Computed values

compound  space group  system  method  remark  result  experimental value
rhombohedral RuIr₃O₈ (ruthenium iridium oxide)  R3̄  under biaxial strain of -0.8% in the (0001) plane  AM05  doubtful  N(E) within ~0.4 eV of E_F 0.574 states/eV per atom  -
HfTaC2  P2/m  -  LAK  -  N(E) within ~0.4 eV of E_F 0.233 states/eV per atom  -
trigonal intermetallic PdNi₆Cu₂Sn₃  P3̄m1  at p = 3 GPa  WC  -  N(E) within ~0.4 eV of E_F 0.550 states/eV per atom  -
trigonal intermetallic Ni₂Cu  P3̄m1  -  PBE  -  N(E) within ~0.4 eV of E_F 1.432 states/eV per atom; maximum local spin moment 0.014 μ_B  -
orthorhombic TiRuIr₂O₈ (titanium ruthenium iridium oxide)  Cmm2  uniaxial [010] strain of -1.6%  SCAN  -  N(E) within ~0.4 eV of E_F 0.446 states/eV per atom  -
trigonal ordered VPtS₀.₅Se₃.₅  P3m1  -  r2SCAN+rVV10  -  N(E) within ~0.4 eV of E_F 0.485 states/eV per atom; spin polarisation of the electronic states near the Fermi level 69.03 %; maximum local spin moment 1.628 μ_B  -
Co2Ir2NiCu3  P1  -  PBE  -  N(E) within ~0.4 eV of E_F 1.105 states/eV per atom; spin polarisation of the electronic states near the Fermi level -37.28 %; maximum local spin moment 1.832 μ_B  -
orthorhombic intermetallic PdNiAg₂  Pmmm  ferromagnetically ordered  PBEsol  doubtful  N(E) within ~0.4 eV of E_F 0.964 states/eV per atom; spin polarisation of the electronic states near the Fermi level -41.41 %  -
orthorhombic TiHf₂NbO₈ (titanium hafnium niobium oxide)  Pmmm  (100)-plane biaxial strain: +2.4%, cell clamped out of plane  SCAN  doubtful  N(E) within ~0.4 eV of E_F 0.225 states/eV per atom; spin polarisation of the electronic states near the Fermi level 41.81 %  -
hexagonal Al₃Ta₃As₈ (aluminum tantalum arsenide)  P6̄  -  PBEsol  -  N(E) within ~0.4 eV of E_F 0.371 states/eV per atom  -
hexagonal MoC (molybdenum carbide)  P6₃/mmc  at p = 10 GPa  PBE  -  N(E) within ~0.4 eV of E_F 0.347 states/eV per atom  -
orthorhombic In₃Na₅O₄ (indium sodium oxide)  Pmm2  uniaxial [010] strain of -1%  r2SCAN+D3(BJ)  -  N(E) within ~0.4 eV of E_F 0.113 states/eV per atom  -
orthorhombic VNbO₄ (vanadium niobium oxide)  Pbcn  -  PBE  -  N(E) within ~0.4 eV of E_F 0.350 states/eV per atom; spin polarisation of the electronic states near the Fermi level 84.28 %; maximum local spin moment 1.634 μ_B; ΔE relative to Pc -8.17 meV per atom  -
Ga  Cmce  -  PBEsol  -  N(E) within ~0.4 eV of E_F 0.228 states/eV per atom; ħω_p (directional average) 6.346 eV; directionally averaged resistivity–mean free path product 15.01 10⁻¹⁶ Ω m²  -
hexagonal Nb₅MoN₆ (niobium molybdenum nitride)  P6̄m2  under biaxial strain of +1.6% in the (0001) plane  PBE  -  N(E) within ~0.4 eV of E_F 0.195 states/eV per atom  -
HfMoN2  P-6  +3% uniaxial strain along [0001]  PBEsol  -  N(E) within ~0.4 eV of E_F 0.208 states/eV per atom; E(ε) − E(0) 16.08 meV per atom; uniaxial stress (tension positive) 14.83 GPa  -
bcc Sb  -  -  PBE  -  N(E) within ~0.4 eV of E_F 0.635 states/eV per atom; ΔE relative to Pm3̄m 165.5 meV per atom  -
tetragonal intermetallic RuFe₂Pt  P4/mmm  -  r2SCAN  -  N(E) within ~0.4 eV of E_F 0.688 states/eV per atom; maximum local spin moment 3.088 μ_B  -
orthorhombic LaFeO₃ (lanthanum iron oxide)  Pnma  (010)-plane biaxial strain: +2.25%, cell clamped out of plane  PBEsol  -  N(E) within ~0.4 eV of E_F 0.550 states/eV per atom; spin polarisation of the electronic states near the Fermi level -56.57 %; maximum local spin moment 2.805 μ_B; average in-plane stress (tensile positive) 6.835 GPa  unstrained LaFeO3 (orthorhombic perovskite, Pnma): ordered moment = 4.4 μB (for Fe, neutron diffraction)
tetragonal CoNi₄Si₁₀ (cobalt nickel silicide)  I4/m  under biaxial strain of +1% in the (001) plane  LDA  -  N(E) within ~0.4 eV of E_F 0.238 states/eV per atom  -
trigonal ordered Ta₀.₂₅Nb₀.₇₅SSe  P3m1  -  PBE  doubtful  N(E) within ~0.4 eV of E_F 0.686 states/eV per atom  -
orthorhombic intermetallic AuAg  Imma  -  PBE  -  N(E) within ~0.4 eV of E_F 0.304 states/eV per atom; total-energy difference E − E(ordered R3̄m) -7.885 meV per atom  -
La2Mn3Ir3Ge4  P2/m  +1.5% biaxial strain in the (001) plane, other dimensions held  r2SCAN  -  N(E) within ~0.4 eV of E_F 0.546 states/eV per atom; spin polarisation of the electronic states near the Fermi level -9.40 %; maximum local spin moment 3.368 μ_B  -
W2Sn2Se7Te  P3m1  -  PBE  -  N(E) within ~0.4 eV of E_F 0.288 states/eV per atom  -